First-principles data

r2SCAN meta-GGA gives the Hf-Ir-Pd compound Hf<sub>4</sub>IrPd<sub>3</sub> [Pm] an E<sub>form</sub> of -0.79 eV atom⁻¹.
r2SCAN meta-GGA predicts that the Ba-In-Sn compound BaInSn<sub>3</sub> [Cmcm] has an E<sub>form</sub> of -0.40 eV atom⁻¹.
r2SCAN meta-GGA predicts that the Y-Rh-Cu compound Y<sub>2</sub>RhCu [Fm-3m] has an E<sub>form</sub> of -0.55 eV atom⁻¹.
r2SCAN meta-GGA predicts that Cu2AuZn5 [Fmmm] has an E<sub>form</sub> of -0.11 eV atom⁻¹.
r2SCAN meta-GGA gives LaAu2GeSi [I4mm] an E<sub>form</sub> of -0.68 eV atom⁻¹.
r2SCAN meta-GGA gives the Sc-Ni-Ir-In compound Sc<sub>2</sub>NiIrIn<sub>4</sub> [Amm2] an E<sub>form</sub> of -0.50 eV atom⁻¹.
r2SCAN meta-GGA gives the La-Ni-Pt compound LaNiPt<sub>2</sub> [R-3m] an E<sub>form</sub> of -0.85 eV atom⁻¹.
r2SCAN meta-GGA gives the Sc-Pd-Cu-Ag compound Sc<sub>4</sub>Pd<sub>2</sub>CuAg [R-3m] an E<sub>form</sub> of -0.58 eV atom⁻¹.
r2SCAN+rVV10 predicts that Sr2AgAuBi2 [P-6m2] has an E<sub>form</sub> of -0.77 eV atom⁻¹.
r2SCAN+rVV10 predicts that C<sub>8</sub>H<sub>13</sub>CdCl<sub>2</sub>N<sub>5</sub>O<sub>4</sub> [P-1] has an E<sub>form</sub> of -0.49 eV atom⁻¹.
r2SCAN meta-GGA predicts that Zr<sub>2</sub>Fe<sub>2</sub>Ge<sub>2</sub>C [C2/m] has an E<sub>form</sub> of -0.53 eV atom⁻¹.
r2SCAN meta-GGA predicts that nickel gallium silicide (Ni<sub>7</sub>GaSi<sub>2</sub>) [I4/mmm] has an E<sub>form</sub> of -0.35 eV atom⁻¹.
r2SCAN+rVV10 gives K3YAs2S8 [C2/c] an E<sub>form</sub> of -1.08 eV atom⁻¹.
r2SCAN meta-GGA gives LaCo4Sn6 [I-42m] an E<sub>form</sub> of -0.14 eV atom⁻¹.
r2SCAN meta-GGA predicts that Mg5Pt6Ag [Immm] has an E<sub>form</sub> of -0.77 eV atom⁻¹.
r2SCAN meta-GGA gives the V-Cr-Pd compound VCrPd<sub>4</sub> [P4/mmm] an E<sub>form</sub> of -0.20 eV atom⁻¹.